{"compound": "AlGa2Fe6", "space_group": "#12", "method": "r²SCAN", "Al quadrupolar coupling constant CQ (absolute value) [MHz]": 7.28, "highest NQR transition frequency for Al [MHz]": 2.16}
{"compound": "GaRh3Ca2", "space_group": "#166", "method": "r²SCAN", "imaginary part of the dielectric constant due to interband transitions at 0.5 eV": 55, "imaginary part of the dielectric constant due to interband transitions at 0.75 eV": 53, "imaginary part of the dielectric constant due to interband transitions at 1 eV": 45, "imaginary part of the dielectric constant due to interband transitions at 1.25 eV": 35, "imaginary part of the dielectric constant due to interband transitions at 1.5 eV": 24, "imaginary part of the dielectric constant due to interband transitions at 2 eV": 22}
{"compound": "InNiY4", "space_group": "#216", "method": "r²SCAN", "atomic volume [Å3/atom]": 26.2}
{"compound": "Sn2Zr5Ge2", "space_group": "#64", "method": "r²SCAN", "mean Bader charge on zirconium atoms [e]": 1.27, "mean Bader charge on tin atoms [e]": -1.49, "mean Bader charge on germanium atoms [e]": -1.67}